DFT results

Q: What does r²SCAN give for a Zn atom (bonded to 3 O; to 4 O without the defect; 3.75 Å from the defect) at an O vacancy (charge 0; the missing O was bonded to 1 In, 1 Ga and 1 Zn; nearest metals Zn at 1.3 Å, Ga at 2.0 Å, In at 2.4 Å, Ga at 3.2 Å and Ga at 3.5 Å) in amorphous InGaZnO4 (cooled at 270 K/ps) (remark: such values missed their lab check; a learned potential made the glass)?
A: The ⁶⁷Zn quadrupolar coupling constant C_Q is 42.8 MHz and the EFG asymmetry parameter η is 0.39.